DFT results

| compound | space group | case | functional | remark | result |
|---|---|---|---|---|---|
| hexagonal PdHfGe | P6<sub>3</sub>mc, hexagonal | neutral Pd<sub>Ge</sub>, 36 atoms/cell | PBEsol | - | density of states within about 0.4 eV of the Fermi level 0.378 states/eV per atom |
| orthorhombic Mg<sub>3</sub>SiO | Imma, orthorhombic | - | vdW-DF2 | - | density of states within about 0.4 eV of the Fermi level 0.112 states/eV per atom |
| rhombohedral NbZr<sub>3</sub>S<sub>8</sub> | R-3m, rhombohedral | - | r2SCAN | - | density of states within about 0.4 eV of the Fermi level 0.333 states/eV per atom |
| trigonal Co<sub>8</sub>MoWTa<sub>2</sub> | P3m1, trigonal | Nb<sub>Ta</sub> (next to 12 Co, 3 Ta and 1 W), sublattice concentration 1/6 | BEEF-vdW | - | density of states within about 0.4 eV of the Fermi level 1.475 states/eV per atom; spin polarisation near the Fermi level -17.95 %; net spin moment of the cell 20.43 μB; largest spin moment on one atom 1.275 μB |
| tetragonal Fe<sub>2</sub>Ti<sub>5</sub>Ta | P-4m2, tetragonal | - | r²SCAN-L | - | density of states within about 0.4 eV of the Fermi level 1.434 states/eV per atom |
| cubic ZnAgCr<sub>4</sub>Te<sub>8</sub> | F-43m, cubic | - | r²SCAN+rVV10 | - | density of states within about 0.4 eV of the Fermi level 0.260 states/eV per atom; spin polarisation near the Fermi level 27.46 %; largest spin moment on one atom 3.259 μB |
| cubic Al<sub>3</sub>Ti | - | Pb<sub>Al</sub>, sublattice concentration 1/24 | r²SCAN+SOC | - | density of states within about 0.4 eV of the Fermi level 0.541 states/eV per atom |
| rock salt InSe | - | - | PBEsol | - | density of states within about 0.4 eV of the Fermi level 0.436 states/eV per atom |
| Mg2TiSn | P4/mmm | Cd substituting for Mg, 1 in 16 | HSE12 | - | density of states within about 0.4 eV of the Fermi level 0.363 states/eV per atom |
| orthorhombic Sc<sub>5</sub>As<sub>4</sub>Se | Immm, orthorhombic | neutral V<sub>Sc</sub> (site 2 of 3), 30 atoms/cell | r²SCAN+D3(BJ) | - | density of states within about 0.4 eV of the Fermi level 0.139 states/eV per atom |
| trigonal MoNb<sub>2</sub>Zr<sub>3</sub>N<sub>6</sub> | P3m1, trigonal | Ti<sub>Nb</sub> (site 2 of 2), sublattice concentration 1/8 | r2SCAN | - | density of states within about 0.4 eV of the Fermi level 0.395 states/eV per atom |
| orthorhombic AlRh<sub>4</sub>Ca<sub>2</sub>Si<sub>3</sub> | C222, orthorhombic | - | HSE06 | - | density of states within about 0.4 eV of the Fermi level 0.343 states/eV per atom |
| orthorhombic Ti<sub>7</sub>ZrN<sub>8</sub> | Cmmm, orthorhombic | O<sub>N</sub> (site 1 of 3), sublattice concentration 1/16 | HISS | - | density of states within about 0.4 eV of the Fermi level 0.315 states/eV per atom |
| tetragonal Y<sub>2</sub>SiS | I4<sub>1</sub>/amd, tetragonal | - | TM | - | density of states within about 0.4 eV of the Fermi level 0.244 states/eV per atom |
| tetragonal La<sub>2</sub>CaSbN | P4/mmm, tetragonal | neutral La<sub>Ca</sub>, 40 atoms/cell | PBEsol | - | density of states within about 0.4 eV of the Fermi level 0.641 states/eV per atom |
| monoclinic Ge<sub>5</sub>Te<sub>6</sub> | C2/m, monoclinic | neutral H<sub>i</sub>, 33 atoms/cell | r²SCAN+rVV10 | - | density of states within about 0.4 eV of the Fermi level 0.390 states/eV per atom |
| Ni2SnSb | P-6m2 | - | r2SCAN | - | density of states within about 0.4 eV of the Fermi level 0.468 states/eV per atom |
| rhombohedral InAgSe<sub>2</sub> | R-3m, rhombohedral | Zn<sub>Ag</sub>, sublattice concentration 1/7 | PBEsol | - | density of states within about 0.4 eV of the Fermi level 0.296 states/eV per atom |
| tetragonal TaNb<sub>2</sub>TiC<sub>4</sub> | P4/mmm, tetragonal | Mo<sub>Ta</sub>, sublattice concentration 1/4 | PBEsol | - | density of states within about 0.4 eV of the Fermi level 0.347 states/eV per atom |
| monoclinic Zr<sub>5</sub>P<sub>2</sub>Se<sub>4</sub> | C2/m, monoclinic | neutral P<sub>Se</sub> (6-fold site), 33 atoms/cell | MS-B86bl | - | density of states within about 0.4 eV of the Fermi level 0.356 states/eV per atom |
| tetragonal Ni<sub>3</sub>RhCa<sub>2</sub>Sb<sub>4</sub> | P-4m2, tetragonal | neutral V<sub>Sb</sub> (site 3 of 3), 30 atoms/cell | r²SCAN+rVV10 | - | density of states within about 0.4 eV of the Fermi level 0.569 states/eV per atom |
| tetragonal SnGa<sub>2</sub>In | P4/nmm, tetragonal | neutral V<sub>Sn</sub>, 32 atoms/cell | HSE06 | doubtful | density of states within about 0.4 eV of the Fermi level 0.459 states/eV per atom |
| orthorhombic IrTa | Pmma, orthorhombic | Nb<sub>Ta</sub> (site 2 of 2), 16.7% Nb doping | PBEsol | - | density of states within about 0.4 eV of the Fermi level 0.776 states/eV per atom |
| rhombohedral AlRu<sub>4</sub>TaTi<sub>2</sub> | R3m, rhombohedral | - | HSE06 | - | density of states within about 0.4 eV of the Fermi level 0.051 states/eV per atom |